DFT results

We ran PBE0 on LiBeCl3 in C2/m and found that its Eg^PBE0 is 8.37 eV.
When tetragonal RaGe2Br6 in P4/mmm is calculated with PBE0, the Eg^PBE0 is 1.72 eV.
We ran PBE0 on YCoO3 in Pnma and found that its Eg^PBE0 is 3.94 eV.
When hexagonal V6Ra10O25 in P-6 is calculated with PBE0, the Eg^PBE0 is 4.00 eV.
When orthorhombic Li2CaO4 in Pnnm is calculated with PBE0, the Eg^PBE0 is 4.74 eV.
When orthorhombic Ba2PN3 in Cmcm is calculated with PBE0, the Eg^PBE0 is 3.32 eV.
We ran PBE0 on monoclinic ScOF and found that its Eg^PBE0 is 7.17 eV.
When monoclinic LiPS4 in C2/m is calculated with PBE0, the Eg^PBE0 is 4.16 eV.
When cubic InBH4 in F-43m is calculated with PBE0, the Eg^PBE0 is 4.51 eV.
When La2MgHfO6 in P21/c is calculated with PBE0, the Eg^PBE0 is 6.94 eV.
We ran PBE0 on trigonal Y2O2Se in P-3m1 and found that its Eg^PBE0 is 3.89 eV.
We ran PBE0 on orthorhombic CuZnC3N3 in Ima2 and found that its Eg^PBE0 is 5.87 eV.